Computed values

- O-covered TiN(111) (1 ML O in the sites the next N layer would occupy), 1/3 of the O carrying H, full inhibitor layer of butylphosphonic acid (bound by BuPO3H2 → BuPO3H2*), in-plane cell area 1.62 nm², areal density of 4.9 molecules/nm²: transition-state theory on rev-vdW-DF2//r2SCAN+rVV10 (remark: r2SCAN+rVV10 missed its lab check on layers' densities and losses) log10 of the molecular desorption rate constant in s⁻¹ at 150 °C 3.6, log10 of the molecular desorption rate constant in s⁻¹ at 250 °C 6.7, log10 of the molecular desorption rate constant in s⁻¹ at 350 °C 8.8, log10 of the molecular desorption rate constant in s⁻¹ at 450 °C 10.3
- gas-phase oxidative addition Ru(tmm)(CO)2 + HI → RuH(tmm)I(CO)2, tmm: trimethylenemethane: PBE0-D3(BJ) on a saddle from the learned potential OrbMol-v2 (remark: not checked against measurements; DFT didn't confirm this saddle) transition-state electronic energy relative to the separated reactants (triplet path) 96.5 kJ/mol
- homogeneous gas-phase silylation step RhCl(PF₃)₂ + SiH₄ → Rh(SiH₃)(PF₃)₂ + HCl: ωB97X-D3(BJ) reaction entropy ΔSr (298 K, 1 bar) 5.8 J/(mol K), reaction zero-point energy change ΔE_ZPE -2.8 kJ/mol
- boron nitride (BN) (F4̄3m), extrinsic stacking fault (ESF) on (111): LDA on r2SCAN geometries electron potential-energy step across the fault, towards the cation face 0.073 eV